{"formula": "Pd4AuIn6", "sg": "P4/mmm, No. 123", "xc": "DFT (PBE)", "K0 [GPa]": 86}
{"formula": "Ba2PdSi2O7", "sg": "P-421m, No. 113", "xc": "DFT (r2SCAN)", "site magnetic moment (max.) [μB]": 1.18, "magnetisation μ0M [T]": 0.12}
{"formula": "K2PdP2", "sg": "Cmcm, No. 63", "xc": "DFT (r2SCAN)", "magnetic moment [μB per atom]": 0.00}
{"formula": "Na3CoFeO5", "sg": "C2, No. 5", "xc": "DFT (r2SCAN)", "atomic volume [Å^3/atom]": 13.5}
{"formula": "Fe23B3C3", "sg": "R3m, No. 160", "xc": "DFT (r2SCAN)", "site magnetic moment (max.) [μB]": 3.09, "magnetisation μ0M [T]": 2.25, "Fermi-level spin polarization magnitude [%]": 40, "energy advantage of parallel spin alignment over the best alternative arrangement [meV per magnetic atom]": 46}
{"formula": "CoPdHg8", "sg": "Pm-3m", "case": "double counting: fixed, kelvin: 600", "xc": "PBEsol+DMFT at 600 K with a fixed double counting, paramagnetic", "paramagnetic DMFT band gap [eV]": 0.0, "DMFT quasiparticle mass enhancement m*/mb": 1.3, "DMFT Sommerfeld coefficient Cel/T per formula unit [mJ/(mol K²)]": 13.5, "max. long-lived local moment mz (DMFT, PM phase) [μB]": 0.3, "largest DMFT instantaneous local moment m_inst along the spin quantisation axis [μB]": 1.38}
{"formula": "CdSb2O6", "sg": "P-31m, No. 162", "xc": "DFT (PBE)", "magnetic moment [μB per atom]": 0.00}
{"formula": "chalcopyrite-type ZnGeP2", "xc": "hybrid DFT (HSE06)", "calculated minimum direct band gap [eV]": 2.02, "measured": "smallest direct gap 2.34 eV (300 K, reflectance spectra)"}
{"formula": "CaZn2As2", "sg": "P-3m1", "xc": "GW (G0W0 from r2SCAN)", "calculated band gap [eV]": 1.45}
{"formula": "Li2AuCl3", "sg": "C2/m", "xc": "r2SCAN+rVV10", "mass density [g/cm^3]": 4.00, "E_compound − E_competing phases [meV per atom]": 95, "E_coh per atom [eV/atom]": 3.27}
{"formula": "GdSn5P4", "sg": "R-3m, No. 166", "xc": "DFT (r2SCAN)", "E_form [eV/atom]": -0.26}
{"formula": "full-Heusler Ba2AuSb", "xc": "hybrid DFT (HSE06)", "calculated band gap [eV]": 0.96}